reconstruction of clean monoclinic HfO2(001) in which 2 Cl were then put in place of O at 2.8 per nm², recoil ejection of HfCl from the surface, HfCl with its bridging ligands kicked collectively along the outward normal, 4 Hf–O + 1 Hf–Cl + 1 Cl–Hf bonds to the surface, Hf depth 3.39 Å below the top atom, cell area 1.06 nm², 0 K by r2SCAN meta-GGA (remark: not checked against measurements) -> unrelaxed removal energy of neutral HfCl (all atoms fixed) 20.96 eV